Formula & Symmetry & System & Functional & DOS near E$_{F}$ (about ±0.2 eV) [states/eV per atom] \\
\hline
La$_{2}$PtAl & R3m, No. 160 & (11-20) surface plane, 6.8 Å film & optPBE-vdW & 1.107 \\
TaSi$_{2}$C$_{3}$ & Cmc2$_{1}$, No. 36 & (110) surface plane, 14.8 Å film & TASK & 0.263 \\
Ba$_{5}$O$_{4}$ & I4/m, No. 87 & (101) surface plane, 9.3 Å film & AM05 & 0.418 \\
MoPtNi$_{2}$ & I-4m2, No. 119 & (100) surface plane, 5.4 Å film & r2SCAN+rVV10 & 1.095 \\
CaRhZn & Pnma & (010) surface, 8.7 Å film & DFT (LDA) & 0.400 \\
ScTa2Ga4 & I4/mmm & (101) surface, 12.6 Å film & DFT-PBEsol & 0.597 \\
La$_{5}$RuSn$_{2}$ & Pbam, No. 55 & (010) surface plane, 18.7 Å film & HSE12s & 0.814 \\
LaYRuCu & F-43m, No. 216 & (110) surface plane, 12.2 Å film & optB86b-vdW & 0.661 \\